Crystal & Case & Method & Remark & Result \\
\hline
clean TiN(100) surface & reaction Mo(cht)(CO)3 → C10H7MoO3* + H* (by C-H scission, on the surface's metal atoms; Mo(cht)(CO)3 = tricarbonyl(cycloheptatriene)molybdenum) at a full inhibitor layer of 3-hexyne (bound by hexyne → C6H9* + ½ H2; 2.8 per nm²), 1.78 nm² cell, gas at 10 Pa & transition-state theory on optB88-vdW//r²SCAN+rVV10 & not checked against measurements; a product has no bond to the surface, and might desorb; with estimated vibrations & log10(k$_{rev}$/s⁻¹) at 250 °C -1.1 \\
clean (110) facet of Mo & H2 adsorbed on a full inhibitor layer of 2,2,6,6-tetramethyl-3,5-heptanedione (enol) (bound by Hthd → C11H19O2* + ½ H2; 1.3 per nm²), 1.54 nm² cell & optB88-vdW//r²SCAN+rVV10 & r2SCAN+rVV10 missed its lab check on layers' densities and losses; a bond of the adsorbed molecule is much longer than in the gas & energy of molecular adsorption, with negative values meaning bound -0.31 eV \\
hydroxylated monoclinic HfO2(-111), with 2.3 terminal OH and 2.3 bridging OH per nm² & RuO4 adsorbed, 1.31 nm² cell, gas at 10 Pa & transition-state theory on r²SCAN+rVV10 & not checked against measurements & base-10 logarithm of the equilibrium fractional coverage of the intact adsorbate at 250 °C, without reactions -0.3 \\
a-SiO$_2$ with an OH site density of 4.1 sites/nm² & reaction O-H* + TiI4 → O-TiI3* + HI at a full inhibitor layer of (dimethylamino)trimethylsilane (bound by SiMe3(NMe2) + H* → SiC3H9* + C2H7N; 2.8 per nm²), less one molecule per cell,, 1.45 nm² cell & HSE06-D3(BJ)//r²SCAN+rVV10 & not checked against measurements; one patch of a glass that a learned potential made; the slab has a lower form & E$_{TS}$ relative to the separated reactants 0.07 eV; E$_a$ from the adsorbed state 0.89 eV; change in transition-state energy due to the inhibitor (inhibited − uninhibited, most favorable site on each) 0.70 eV; reaction energy with the products still adsorbed, referenced to the separated reactants -0.31 eV; reaction energy from the separated reactants to the separated products -0.04 eV \\
clean (0001) facet of Ru & reaction RuO4 → RuO3* + O* at a full inhibitor layer of benzenethiol (bound by PhSH → C6H5S* + ½ H2; 1.9 per nm²), less one molecule per cell,, 1.57 nm² cell & optB88-vdW//r²SCAN+rVV10 & not checked against measurements; its electronic state is in doubt & reaction energy with the products still adsorbed, referenced to the separated reactants -4.84 eV \\
clean (110) facet of W & reaction Hf(OiPr)4 → C12H27HfO4* + H* (by C-H scission; Hf(OiPr)4 = tetraisopropoxohafnium) at a full inhibitor layer of butanethiol (bound by BuSH → C4H9S* + ½ H2; 6.1 per nm²), 1.48 nm² cell, gas at 10 Pa & transition-state theory on rev-vdW-DF2//r²SCAN+rVV10 & not checked against measurements; from a constrained structure, not a true saddle; the final products' energy is unknown; the inhibitors move aside, over an unknown barrier; with estimated vibrations & log10(net TOF / s⁻¹) at 150 °C, without competing reactions -55.3; log10(net TOF / s⁻¹) at 250 °C, without competing reactions -45.9; log10(net TOF / s⁻¹) at 350 °C, without competing reactions -39.6 \\
Si(100)-(2×1), with one NH2 and one H on each dimer, and every NH2 on the same side of the row & reaction [C4H9S]* + Ru(tmm)(CO)3 → [C4H9S]Ru(tmm)(CO)2* + CO (Ru(tmm)(CO)3 = tricarbonyl(trimethylenemethane)ruthenium) at a full inhibitor layer of butanethiol (bound by BuSH + NH2* → C4H9S* + NH3; 3.4 per nm²), less one molecule per cell,, 1.18 nm² cell & rev-vdW-DF2//r²SCAN+rVV10 & not checked against measurements & reaction energy with the products still adsorbed, referenced to the separated reactants 1.01 eV \\
amorphous Si3N4 with 4.3 NH2 and 4.3 NH per nm² & reaction CCTBA → Co2(CO)5(C6H10)* + CO (CCTBA = dicobalt hexacarbonyl tert-butylacetylene), 1.16 nm² cell, gas at 10 Pa & transition-state theory on r²SCAN+rVV10 & this method missed its lab check on sticking probabilities; a lower, reacted state exists; its edge-sharing tetrahedra may be unusually reactive; one patch of a glass that a learned potential made; the adsorbed and transition states count from slightly different forms of the surface; the reference surface relaxed to a lower form; the slab has a lower form & activation energy of the reaction from the adsorbed state, from the local Arrhenius slope at 250 °C 1.47 eV; log10 of the forward prefactor in s⁻¹ at 250 °C, with the adsorbed state as the initial state 14.6; common logarithm of the forward reaction rate coefficient (per second, from the adsorbed state) at 250 °C 0.4 \\
clean (111) facet of Cu & reaction [C6H6N]* + AlEt3 → Et* + [C6H6N]AlEt2 (AlEt3 = triethylaluminium) at a full inhibitor layer of aniline (bound by aniline → C6H6N* + ½ H2; 5.4 per nm²), less one molecule per cell,, 1.48 nm² cell & optB88-vdW//r²SCAN+rVV10 & not checked against measurements; a lower path may exist; from a constrained structure, not a true saddle & E$_{TS}$ relative to the separated reactants 1.78 eV; E$_a$ from the adsorbed state 2.67 eV \\